Simulation summary

Pb₃F₄Br₂ [#164] by vdW-DF-cx => mean electron effective mass 0.73 electron masses
CrTi₂ [#139], (001)-plane biaxial strain: -1.5% by SCAN => volume 14.7 Å³ per atom
Al₃Ga₄Sb₄As₃ [#44] by DFT (r2SCAN) => lattice constant a 4.218 Å, lattice constant b 4.221 Å, lattice constant c 41.50 Å, density 4.817 g/cm³, mean distance to the nearest neighbour 2.561 Å
GeClF3 [Cmc21], at 3 GPa by DFT (r2SCAN) (remark: doubtful) => hole mass (harmonic mean over directions) 3.005 m_e
Ga₆Ba₅ [#187], lattice fixed to that of Ba₅Al₆ by DFT (PBEsol) => bulk modulus 24 GPa
Cu₄Ti [#87], (001)-plane biaxial strain: +3% by DFT (r2SCAN) => density of states within about 0.2 eV of the Fermi level 0.455 states/eV per atom, energy relative to the unstrained cell 4.740 meV/atom, mean in-plane stress, positive in tension 1.849 GPa
Cs2K2HfSe4 [C222] by PET-OMat-S (machine-learned potential) => formation energy -1.26 eV per atom
InHf₂P [#194], (0001)-plane biaxial strain: -0.75% by DFT (PBEsol) => volume 20.0 Å³ per atom
NbSiSe [#129], (001)-plane biaxial strain: -0.8% by rSCAN => computed band gap 0.00 eV
ordered NbReS₂.₅Te₁.₅ [#156] by DFT-LDA => density of states within about 0.4 eV of the Fermi level 0.742 states/eV per atom
ordered Ba₀.₂₅Sr₀.₂₅Ca₀.₅Te₂ [#89] by PBEsol+D3(BJ) (remark: doubtful: it includes the strain energy of another functional's geometry) => formation energy -1.10 eV per atom
CaAt₂ [#164], (0001)-plane biaxial strain: +1% by r²SCAN+rVV10 => volume 43.8 Å³ per atom